Calculated properties

transition-state theory on r2SCAN+rVV10 gives the reaction EtI → I* + C2H5* (EtI = iodoethane) on Ru (0001), bare (cell footprint 1.01 nm², gas pressure set to 10 Pa) (remark: this method missed its lab check on sticking probabilities; with estimated vibrations) a log10 of the net rate per site in s⁻¹ at 150 °C, ignoring competing reactions of 4.3, a log10 of the net rate per site in s⁻¹ at 250 °C, ignoring competing reactions of 4.3, a log10 of the net rate per site in s⁻¹ at 350 °C, ignoring competing reactions of 4.2 and a log10 of the net rate per site in s⁻¹ at 450 °C, ignoring competing reactions of 4.2. transition-state theory on optB88-vdW//r2SCAN+rVV10 gives the reaction RuO2(OH)(μ-O)* + H2 → RuHO(OH)2(μ-O)* on methylated amorphous SiO2 (a model of SiOCH), with 2.8 Si-CH3 and 1.4 OH per nm², carrying the product of C-H* + RuO4 → C-(RuO4·H)* (cell footprint 1.45 nm², gas pressure set to 10 Pa) (remark: not checked against measurements; one patch of a glass that a learned potential made; the product can fall back, so it assumes a further step that takes 1 s; the slab may have a lower form) a log10 of the net rate per site in s⁻¹ at 150 °C, ignoring competing reactions of -11.5, a log10 of the net rate per site in s⁻¹ at 250 °C, ignoring competing reactions of -8.8, a log10 of the net rate per site in s⁻¹ at 350 °C, ignoring competing reactions of -7.2 and a log10 of the net rate per site in s⁻¹ at 450 °C, ignoring competing reactions of -7.4. transition-state theory on rev-vdW-DF2//r2SCAN+rVV10 predicts that the reaction EtSH → SEt* + H* (by S-H scission, opening one of the surface's Si-N bonds; EtSH = ethanethiol) on amorphous Si3N4 with 4.3 NH2 and 4.3 NH per nm² (1.16 nm² cell, gas at 10 Pa) (remark: this method missed its lab check on sticking probabilities; its edge-sharing tetrahedra may be unusually reactive; one patch of a glass that a learned potential made; the product can fall back, so it assumes a further step that takes 1 s; the slab has a lower form; with estimated vibrations) has a log10 of the net rate per site in s⁻¹ at 150 °C, ignoring competing reactions of -8.9, a log10 of the net rate per site in s⁻¹ at 250 °C, ignoring competing reactions of -9.9, a log10 of the net rate per site in s⁻¹ at 350 °C, ignoring competing reactions of -10.5 and a log10 of the net rate per site in s⁻¹ at 450 °C, ignoring competing reactions of -10.9. transition-state theory on HSE06-D3(BJ)//r2SCAN+rVV10 predicts that the reaction O-H* + MoCp2H2 → O-MoH2(C5H5)* + CpH (MoCp2H2 = bis(cyclopentadienyl)dihydridomolybdenum) at a full inhibitor layer of bis(dimethylamino)dimethylsilane (bound by SiMe2(NMe2)2 + H* → SiC4H12N* + C2H7N; 1.8 per nm²) on amorphous Al₂O₃ film surface with an areal OH density of 7.2/nm² (cell footprint 1.11 nm², gas pressure set to 10 Pa) (remark: not checked against measurements; one patch of a glass that a learned potential made; the slab has a lower form; with estimated vibrations) has a log10 of the net rate per site in s⁻¹ at 150 °C, ignoring competing reactions of -24.7, a log10 of the net rate per site in s⁻¹ at 250 °C, ignoring competing reactions of -20.2 and a log10 of the net rate per site in s⁻¹ at 350 °C, ignoring competing reactions of -17.1.